Calculations on a sheet of TiSn2S6 (R-3) (1 layer) with HSE06+D3 yield a computed smallest direct gap of 1.608 eV.
Calculations on a TcKO3(0 0 1) slab (P21/m, No. 11) (19.6 Å film) with HISS yield a computed smallest direct gap of 3.464 eV.
Calculations on the (100) surface of Mg2CdZnSe4 (I-42m) (14.8 Å film) with DFT-HSE06 yield a computed smallest direct gap of 1.527 eV.
With rVV10, we obtain for a 2D slab of γ-palladium(II) chloride (P21/c, No. 14) (4 layers) a computed smallest direct gap of 0.814 eV.
With HISS+SOC, we obtain for BiNO4 (Aem2, No. 39) a computed smallest direct gap of 4.507 eV.
Calculations on a HgCdTe2(11-20) slab (P3m1, No. 156) (4.6 Å film) with DFT-HSE06 yield a computed smallest direct gap of 2.602 eV.
Calculations on a ZnHgO2(11-20) slab (R-3m, No. 166) (4.8 Å film) with DFT-HSE06 yield a computed smallest direct gap of 2.838 eV.
With r2SCAN+D3(BJ)-ATM, we obtain for a SnTe5(1 0 0) slab (P2/m, No. 10) (5.5 Å film) a computed smallest direct gap of 0.697 eV.